DFT results

When C₂H₂* dissociation to CHC* + H* at the (100) surface of iridium is calculated with RPBE//rev-vdW-DF2 (remark: not checked against measurements), the reaction energy (each species adsorbed separately) is 0.26 eV.
We ran r²SCAN on an In atom (neighbours O at 2.16, 2.25, 2.31, 2.33 and 2.34 Å; H at 1.87 Å; nearest metal Zn at 2.88 Å; 1.87 Å from the defect) at an O vacancy holding one H (charge -1; as H on metal; the missing O was bonded to 1 In, 1 Ga and 1 Zn; nearest metals Ga at 1.8 Å, Zn at 1.9 Å, Zn at 2.5 Å, In at 2.7 Å and Ga at 3.6 Å) in amorphous multicomponent oxide with In, Ga and Zn cations in a mole ratio of 2:1:2 (remark: such values missed their lab check, which had only other elements; a learned potential made the glass; it may ionize in a larger cell; metals trap two of the electrons, and in HSE06 such forms are almost never as stable as charge +1) and found that its quadrupole coupling C_Q of ¹¹⁵In is -154 MHz and its field-gradient asymmetry η is 0.41.
When an O atom (neighbours Ga at 1.84 Å (which has 4 O), Ga at 1.91 Å (4 O), Ga at 1.94 Å (3 O); 2.43 Å from the defect) at an O vacancy (charge 0; the missing O was bonded to 2 In and 1 Ga; nearest metals Ga at 1.4 Å, In at 2.1 Å, In at 2.5 Å, Ga at 2.9 Å and Ga at 3.3 Å) in a-In-Ga-O (cation ratio In:Ga = 1:2) (1 eV broadening, energy scale calibrated to ZnO's measured peak) is calculated with r2SCAN with a full core hole (remark: such values missed their lab check; a learned potential made the glass), the onset of the O K-edge absorption (where the cross-section reaches 0.25 Mb) is 532.85 eV, the centroid of the O K-edge absorption (over 528 to 548 eV) is 538.69 eV, the peak energy of the O K-edge absorption (1st of 2 peaks) is 534.7 eV and the peak energy of the O K-edge absorption (2nd of 2 peaks) is 537.5 eV.
When hafnium-site silicon adjacent to hafnium-site titanium in baddeleyite-type hafnia (charge +1, spin 1/2, about C1 symmetry, nucleus: Hf with 7 O at 2.05 to 2.23 Å, 3.71 Å from the atom with the most spin) is calculated with DD-PBE0 on HSE06 geometries (remark: a lower, rearranged state exists; the isotropic part lacks core polarization), the isotropic ¹⁷⁷Hf hyperfine coupling a is -8.10 MHz and the axial ¹⁷⁷Hf hyperfine coupling b (A∥ = a + 2b) is 0.26 MHz.